We ran PBEsol on fcc Al and found that its elastic stiffness c44 is 38.77 GPa, its Hill-averaged Poisson ratio is 0.317, its speed of sound (longitudinal, polycrystalline) is 6.831 km/s, its shear sound speed (polycrystalline) is 3.537 km/s and its ΘD (elastic) is 466.0 K. As measured, it has a C44 of 28.34 GPa (single crystal, 298 K), a Poisson's ratio of 0.345 (isotropic), a longitudinal speed of sound of 6.42 km/s (298 K), a transverse speed of sound of 3.04 km/s (approximate) and a Debye temperature of 375 K.